DFT results

[r2SCAN ΔSCF on r2SCAN+rVV10 geometries] uncovered (110) face of tungsten, surface W atom (bonded to 10 W, and to O of the adsorbate; 0.2 Å above the adsorbate-free surface's top heavy atom) beside intact adsorbed benzaldehyde, surface concentration Γ = 0.88 nm⁻² (remark: its lab check passed, but had no case like this): binding energy of the W 4f7/2 photoemission line (zero at the Fermi level, calibrated using one measured line) = 31.70 eV, W 4f7/2 binding energy shift relative to the substrate peak = 0.31 eV, initial-state part of BE(W 4f7/2) − BE(substrate W 4f7/2) = 0.47 eV, screening component of the substrate-referenced tungsten 4f7/2 binding-energy shift = -0.16 eV